monoclinic BaSiO3 (space group C2/c, no. 15) was studied in r2SCAN, where its total magnetic moment per atom equals 0.00 μB per atom.
orthorhombic FeRh6Ga5 (space group Cmmm, no. 65) was studied in r2SCAN, where its total magnetic moment per atom equals 0.00 μB per atom.
Within r2SCAN, monoclinic Ba2CoO4 (space group P2_1/c, no. 14) is found to have a shear modulus μ of 31 GPa and an elastic modulus of 81 GPa.
Within optB86b-vdW, molybdomenite (PbSeO3) is found to have a ρ_calc of 6.98 g/cm³ and a formation energy ΔE_cp relative to the most competing phases of -60 meV/atom. In experiments on it, the density is 7 g/cm³ (monoclinic, 298 K).
Within r2SCAN, the (30-31) surface of Y3In (space group P63/mmc) is found to have a surface energy per unit area of 1.02 J/m2.
monoclinic La3Nd2Sn4 (space group P2_1/c, no. 14) was studied in r2SCAN+rVV10, where its bulk elastic modulus equals 56 GPa.
Within r2SCAN0, triclinic Ca16Zr15MoO48 (space group P-1, no. 2) is found to have a heat of formation of -3.58 eV/atom.
orthorhombic ScPtSi (space group Pnma, no. 62) was studied in r2SCAN, where its total magnetic moment per atom equals 0.00 μB per atom.
trigonal BaPb2Br6 (space group P-31m, no. 162) was studied in r2SCAN+rVV10, where its mean atomic volume equals 38.8 Å³ per atom.
Within r2SCAN, tetragonal ordered Mg0.5Cd0.5Te (space group P-4m2, no. 115) is found to have a total magnetic moment per atom of 0.00 μB per atom.
Within r2SCANh, triclinic La11CuIn8Ga12O48 (space group P1, no. 1) is found to have a heat of formation of -2.60 eV/atom.
Within the study of adsorption in HSE06+D4 (starting from r2SCAN's structures), rhombohedral ZrNb3C4(01-18) surface (space group R-3m, no. 166) is found to have an E_ads(H) from HSE06+D4 of -0.22 eV.
cubic Rb2Se was studied in HSE06, where its computed minimum vertical gap between the valence and conduction bands equals 3.06 eV.
monoclinic C6Te2F12(011) surface (space group P2_1/c, no. 14) was studied in r2SCAN, where its surface energy per unit area equals 0.03 J/m2.
Within HSE06, monoclinic AgC2O2 (space group P2_1/c, no. 14) is found to have a computed bandgap of 2.78 eV.
Within r2SCAN, a neutral vacant yttrium site in monoclinic Y4Mg3Pt2 (space group P2/m, no. 10) is found to have a net moment change per monovacancy (ΔM_vac) of 0.00 Bohr magnetons.